HSE06+TS (on r2SCAN+rVV10's structures) gives PbS (lead sulfide) (Cmcm) (scheme: MBD-FI, parts: layers) a HSE06+TS exfoliation energy of 25.3 meV/Å².